First-principles data

monoclinic SnPb3Te3S (space group Cm, no. 8) by PET-MAD-S 1.6 (machine-learned potential) => volume per atom 33 Å3/atom
LaY2Ga6 (space group P-31m), Ge substituting for Ga, 1 in 18 by DFT-HSE06 => substitution energy E_sub -0.2 eV